With LAK on r²SCAN geometries, we obtain for an O atom (bonded to 2 In and 1 Zn; to 3 In and 1 Zn without the defect; 3.45 Å from the defect) at interstitial H (charge -1; as a hydroxyl; nearest metals In at 2.6 Å, Zn at 2.8 Å, In at 2.8 Å, In at 2.9 Å and In at 3.0 Å) in a-In–Ga–Zn–O with cation ratio In:Ga:Zn = 3:1:1 (remark: such values missed their lab check; a learned potential made the glass; it may ionize in a larger cell; metals trap two of the electrons, and in HSE06 such forms are almost never as stable as charge +1; includes a lasting rearrangement of the glass) a quadrupole coupling C_Q of ¹⁷O of 1.96 MHz.
Calculations on an O atom (neighbours Ga at 1.91 Å (which has 4 O), In at 2.10 Å (5 O), In at 2.17 Å (6 O), Zn at 2.19 Å (5 O); 2.64 Å from the defect) at an O vacancy holding one H (charge -1; as H on metal; the missing O was bonded to 1 In, 2 Ga and 1 Zn; nearest metals Ga at 1.6 Å, Ga at 1.8 Å, Zn at 2.5 Å, In at 2.8 Å and Ga at 3.3 Å) in amorphous In-Ga-Zn oxide (In:Ga:Zn = 2:3:1) with HSE06 on r²SCAN geometries (remark: such values missed their lab check; a learned potential made the glass; metals trap two of the electrons, and in HSE06 such forms are almost never as stable as charge +1) yield a quadrupole coupling C_Q of ¹⁷O of 3.26 MHz and a field-gradient asymmetry η of 0.41.
With HSE06 on r²SCAN geometries, we obtain for an O atom (bonded to 1 In and 4 Zn; 3.10 Å from the defect) at an O vacancy (charge 0; the missing O was bonded to 2 In and 1 Zn; nearest metals In at 2.0 Å, Zn at 2.3 Å, In at 2.6 Å, Zn at 2.6 Å and In at 3.0 Å) in amorphous In-Ga-Zn oxide (In:Ga:Zn = 2:1:3) (remark: such values missed their lab check; a learned potential made the glass; it may ionize in a larger cell) a quadrupole coupling C_Q of ¹⁷O of -1.76 MHz.
Calculations on an O atom (bonded to 2 In and 1 Ga; 3.33 Å from the defect) at an O vacancy (charge 0; the missing O was bonded to 2 In and 2 Ga; nearest metals Ga at 1.7 Å, In at 2.3 Å, Ga at 2.4 Å, In at 2.5 Å and Ga at 3.5 Å) in amorphous In-Ga-O with In:Ga = 3:1 with HSE06 on r²SCAN geometries (remark: such values missed their lab check; a learned potential made the glass; the structure isn't a minimum in HSE06; it may ionize in a larger cell) yield a quadrupole coupling C_Q of ¹⁷O of 6.66 MHz.
Calculations on an O atom (bonded to 1 In and 2 Ga; 2.62 Å from the defect) at interstitial H (charge +1; as a hydroxyl; nearest metals Ga at 2.4 Å, Ga at 2.5 Å, In at 2.5 Å, Ga at 2.7 Å and Ga at 3.3 Å) in amorphous In-Ga oxide (In:Ga = 1:5) with LAK on r²SCAN geometries (remark: such values missed their lab check; a learned potential made the glass) yield a quadrupole coupling C_Q of ¹⁷O of -3.69 MHz.
With r2SCAN, we obtain for an O atom (bonded to 1 Ga and 3 Zn; 3.81 Å from the defect) at an O vacancy with one H 3.6 Å away (charge -1; as H on metal; the missing O was bonded to 4 Zn; the metals nearest to the vacant site are Zn at 1.6 Å, In at 1.6 Å, Zn at 1.9 Å, Zn at 3.3 Å and Zn at 3.5 Å) in a-In–Ga–Zn–O with cation ratio In:Ga:Zn = 1:3:6 (remark: such values missed their lab check; a learned potential made the glass; metals trap two of the electrons, and in HSE06 such forms are almost never as stable as charge +1) a quadrupole coupling C_Q of ¹⁷O of 3.13 MHz and a field-gradient asymmetry η of 0.48.
Calculations on an O atom (bonded to 1 In and 2 Zn at 1.92 to 2.06 Å) in amorphous In-Zn-O with In:Zn = 1:5 (defect-free, quenched sample 4) with r2SCAN (remark: such values missed their lab check; a learned potential made the glass) yield a quadrupole coupling C_Q of ¹⁷O of 4.99 MHz and a field-gradient asymmetry η of 0.69.
Calculations on an O atom (bonded to 3 In; to 4 In without the defect; 1.44 Å from the defect) at an O vacancy (charge +2; the missing O was bonded to 4 In; nearest metals In at 2.2 Å, In at 2.2 Å, In at 2.4 Å, In at 2.4 Å and In at 3.0 Å) in amorphous In-Zn-O with In:Zn = 5:1 with LAK on r²SCAN geometries (remark: such values missed their lab check; a learned potential made the glass) yield a quadrupole coupling C_Q of ¹⁷O of -2.99 MHz.
Calculations on an O atom (bonded to 3 In; 3.66 Å from the defect) at interstitial H (charge +1; as a hydroxyl; nearest metals In at 2.5 Å, In at 2.6 Å, In at 2.7 Å, In at 2.7 Å and Ga at 3.2 Å) in amorphous In-Ga-O with In:Ga = 2:1 with r2SCAN (remark: such values missed their lab check; a learned potential made the glass) yield a quadrupole coupling C_Q of ¹⁷O of 5.23 MHz and a field-gradient asymmetry η of 0.41.
Calculations on an O atom (bonded to 1 In, 1 Ga and 1 Zn; 2.66 Å from the defect) at an O vacancy with one H 2.4 Å away (charge -1; as H on metal; the missing O was bonded to 2 Ga and 1 Zn; the metals nearest to the vacant site are Zn at 1.4 Å, Ga at 1.4 Å, Ga at 2.0 Å, Zn at 3.4 Å and Zn at 3.7 Å) in InGaZnO4 (amorphous, quench rate = 3 K/ps) with LAK on r²SCAN geometries (remark: such values missed their lab check; a learned potential made the glass; it may ionize in a larger cell; metals trap two of the electrons, and in HSE06 such forms are almost never as stable as charge +1) yield a quadrupole coupling C_Q of ¹⁷O of 5.07 MHz.
Calculations on an O atom (bonded to 1 Ga and 2 Zn; to 1 Ga and 3 Zn without the defect; 3.04 Å from the defect) at interstitial H (charge +1; as a hydroxyl; nearest metals Zn at 2.5 Å, Zn at 2.6 Å, Zn at 2.6 Å, Zn at 2.7 Å and Zn at 2.7 Å) in amorphous Ga-Zn-O with Ga:Zn = 1:5 with LAK on r²SCAN geometries (remark: such values missed their lab check; a learned potential made the glass; includes a lasting rearrangement of the glass) yield a quadrupole coupling C_Q of ¹⁷O of 4.34 MHz.
With r2SCAN, we obtain for an O atom (bonded to 3 Ga; 2.91 Å from the defect) (the higher in coupling of 2 such) at interstitial H (charge -1; as H on metal; nearest metals Ga at 1.5 Å, Ga at 2.5 Å, Ga at 2.8 Å, Ga at 3.2 Å and Ga at 3.4 Å) in amorphous Ga2O3 (remark: such values missed their lab check; a learned potential made the glass; usually not the lowest form at this charge) a quadrupole coupling C_Q of ¹⁷O of 5.55 MHz and a field-gradient asymmetry η of 0.32.
With HSE06 on r²SCAN geometries, we obtain for an O atom (bonded to 2 In and 2 Zn; 3.67 Å from the defect) at an O vacancy holding two H (charge +2; as one H on metal and a hydroxyl; the missing O was bonded to 3 In and 1 Zn; nearest metals Zn at 1.7 Å, In at 2.0 Å, In at 2.6 Å, In at 3.0 Å and In at 3.6 Å) in amorphous In-Zn-O with In:Zn = 1:3 (remark: such values missed their lab check; a learned potential made the glass) a quadrupole coupling C_Q of ¹⁷O of 2.77 MHz.
With r2SCAN, we obtain for an O atom (bonded to 1 Ga and 3 Zn at 1.92 to 2.16 Å) in amorphous Ga-Zn oxide (Ga:Zn = 2:1) (defect-free, quenched sample 4) (remark: such values missed their lab check; a learned potential made the glass; the sign means little, as η is near 1) a quadrupole coupling C_Q of ¹⁷O of -1.49 MHz and a field-gradient asymmetry η of 1.
With HSE06 on r²SCAN geometries, we obtain for an O atom (bonded to 2 In and 2 Zn; 3.32 Å from the defect) at interstitial H (charge -1; as H on metal; nearest metals In at 1.8 Å, In at 1.9 Å, Zn at 3.0 Å, In at 3.2 Å and Ga at 3.2 Å) in a-In–Ga–Zn–O with cation ratio In:Ga:Zn = 3:2:1 (remark: such values missed their lab check; a learned potential made the glass; usually not the lowest form at this charge; includes a lasting rearrangement of the glass) a quadrupole coupling C_Q of ¹⁷O of -2.72 MHz.
With r2SCAN, we obtain for an O atom (bonded to 2 Ga and 1 Zn; 3.00 Å from the defect) at interstitial H (charge +1; as a hydroxyl; nearest metals Ga at 2.4 Å, Ga at 2.4 Å, Ga at 2.7 Å, In at 3.1 Å and Ga at 3.1 Å) in a-In–Ga–Zn–O with cation ratio In:Ga:Zn = 1:4:1 (remark: such values missed their lab check; a learned potential made the glass) a quadrupole coupling C_Q of ¹⁷O of 5.68 MHz and a field-gradient asymmetry η of 0.41.
Calculations on an O atom (bonded to 2 Ga and 1 Zn at 1.84 to 1.99 Å) (the lower in coupling of 2 such) in amorphous Ga-Zn-O with Ga:Zn = 1:1 (defect-free, quenched sample 6) with HSE06 on r²SCAN geometries (remark: such values missed their lab check; a learned potential made the glass) yield a quadrupole coupling C_Q of ¹⁷O of 5.28 MHz.
With HSE06 on r²SCAN geometries, we obtain for an O atom (bonded to 1 In, 1 Ga and 1 Zn; 3.13 Å from the defect) at an O vacancy (charge 0; the missing O was bonded to 1 In and 2 Zn; nearest metals Zn at 1.6 Å, Zn at 1.6 Å, In at 2.1 Å, Zn at 2.8 Å and In at 3.0 Å) in a-In–Ga–Zn–O with cation ratio In:Ga:Zn = 1:1:2 (remark: such values missed their lab check; a learned potential made the glass) a quadrupole coupling C_Q of ¹⁷O of -5.37 MHz.
Calculations on an O atom (bonded to 1 In and 3 Zn at 1.93 to 2.14 Å) in amorphous In-Zn-O with In:Zn = 2:1 (defect-free, quenched sample 8) with HSE06 on r²SCAN geometries (remark: such values missed their lab check; a learned potential made the glass) yield a quadrupole coupling C_Q of ¹⁷O of 2.29 MHz.
Calculations on an O atom (bonded to 3 Ga; 3.46 Å from the defect) at interstitial H (charge +1; as a hydroxyl; nearest metals Ga at 2.4 Å, Ga at 2.5 Å, Ga at 2.5 Å, Zn at 3.0 Å and Ga at 3.1 Å) in amorphous Ga-Zn oxide (Ga:Zn = 5:1) with r2SCAN (remark: such values missed their lab check; a learned potential made the glass) yield a quadrupole coupling C_Q of ¹⁷O of 6.37 MHz and a field-gradient asymmetry η of 0.34.
Calculations on an O atom (bonded to 1 In and 2 Ga; 3.78 Å from the defect) at an O vacancy (charge 0; the missing O was bonded to 1 In and 2 Ga; nearest metals Ga at 1.7 Å, In at 1.8 Å, Ga at 2.4 Å, Ga at 3.4 Å and Ga at 3.4 Å) in amorphous In-Ga-O with In:Ga = 1:2 with LAK on r²SCAN geometries (remark: such values missed their lab check; a learned potential made the glass; it may ionize in a larger cell) yield a quadrupole coupling C_Q of ¹⁷O of 4.68 MHz.
With LAK on r²SCAN geometries, we obtain for an O atom (bonded to 1 Ga and 3 Zn; 2.62 Å from the defect) at an O vacancy holding one H (charge -1; as H on metal; the missing O was bonded to 1 Ga and 3 Zn; nearest metals Zn at 1.7 Å, Ga at 1.9 Å, Zn at 1.9 Å, Zn at 2.0 Å and Zn at 3.5 Å) in amorphous Ga-Zn oxide (Ga:Zn = 1:2) (remark: such values missed their lab check; a learned potential made the glass; it may ionize in a larger cell; metals trap two of the electrons, and in HSE06 such forms are almost never as stable as charge +1; the sign means little, as η is near 1) a quadrupole coupling C_Q of ¹⁷O of 2.26 MHz.
Calculations on an O atom (bonded to 2 Ga and 2 Zn; 2.80 Å from the defect) at interstitial H (charge -1; as H on metal; nearest metals Ga at 1.6 Å, Ga at 2.7 Å, Ga at 2.9 Å, Zn at 3.2 Å and Zn at 3.4 Å) in amorphous In-Ga-Zn oxide (In:Ga:Zn = 1:2:1) with LAK on r²SCAN geometries (remark: such values missed their lab check; a learned potential made the glass; usually not the lowest form at this charge) yield a quadrupole coupling C_Q of ¹⁷O of 1.59 MHz.
With r2SCAN, we obtain for an O atom (bonded to 2 In, 1 Ga and 1 Zn; 3.53 Å from the defect) at an O vacancy (charge +2; the missing O was bonded to 2 In and 1 Ga; nearest metals In at 2.2 Å, Ga at 2.8 Å, In at 3.0 Å, Zn at 3.2 Å and Ga at 3.3 Å) in a-In–Ga–Zn–O with cation ratio In:Ga:Zn = 1:3:2 (remark: such values missed their lab check; a learned potential made the glass) a quadrupole coupling C_Q of ¹⁷O of -3.27 MHz and a field-gradient asymmetry η of 0.85.
With LAK on r²SCAN geometries, we obtain for an O atom (bonded to 3 In and 1 Zn; 3.85 Å from the defect) at an O vacancy holding one H (charge -1; as H on metal; the missing O was bonded to 3 In and 1 Ga; nearest metals In at 2.0 Å, Ga at 2.1 Å, In at 2.2 Å, In at 2.2 Å and Zn at 3.3 Å) in amorphous In-Ga-Zn oxide (In:Ga:Zn = 3:1:2) (remark: such values missed their lab check; a learned potential made the glass; it may ionize in a larger cell; metals trap two of the electrons, and in HSE06 such forms are almost never as stable as charge +1) a quadrupole coupling C_Q of ¹⁷O of 3.15 MHz.
Calculations on an O atom (bonded to 2 In and 2 Zn; 3.48 Å from the defect) at interstitial H (charge -1; as H on metal; nearest metals Zn at 1.7 Å, Zn at 2.0 Å, In at 2.0 Å, In at 2.8 Å and Zn at 3.3 Å) in amorphous In-Zn-O with In:Zn = 1:2 with LAK on r²SCAN geometries (remark: such values missed their lab check; a learned potential made the glass; it may ionize in a larger cell; usually not the lowest form at this charge) yield a quadrupole coupling C_Q of ¹⁷O of 2.26 MHz.
Calculations on an O atom (bonded to 2 In and 1 Zn at 1.88 to 2.10 Å) in amorphous In-Zn-O with In:Zn = 1:1 (defect-free, quenched sample 6) with r2SCAN (remark: such values missed their lab check; a learned potential made the glass) yield a quadrupole coupling C_Q of ¹⁷O of 4.03 MHz and a field-gradient asymmetry η of 0.73.
With r2SCAN, we obtain for an O atom (bonded to 4 In at 2.12 to 2.26 Å) in amorphous In-Ga-O with In:Ga = 1:1 (defect-free, quenched sample 5) (remark: such values missed their lab check; a learned potential made the glass; the sign means little, as η is near 1) a quadrupole coupling C_Q of ¹⁷O of 2.69 MHz and a field-gradient asymmetry η of 0.93.